Calculated properties

HfZrO4 (space group P21/c), species: F2 by DFT (r2SCAN) -> energy liberated on incorporation of F2 4.50 eV per molecule, relative mass taken up as F2 in the first step 22.8 %